Calculations on C5H4N2O5Pb (space group P21/c) with r2SCAN+rVV10 yield a Pb 6s orbital occupancy per atom of 1.9, a mean energy of the filled lead 6s states measured from the valence band edge of -5.18 eV, a Pb 6p orbital occupancy per atom of 0.9, a mean energy of the filled lead 6p states measured from the valence band edge of -3.72 eV, a C 2p orbital occupancy per atom of 2.2 and a mean energy of the filled carbon 2p states measured from the valence band edge of -5.89 eV.
Calculations on F8Mg2SrV (space group Cmmm) with r2SCAN+U yield a V 3d orbital occupancy per atom of 3.4, a mean energy of the filled vanadium 3d states measured from the valence band edge of -0.75 eV, a F 2p orbital occupancy per atom of 5.8 and a mean energy of the filled fluorine 2p states measured from the valence band edge of -5.99 eV.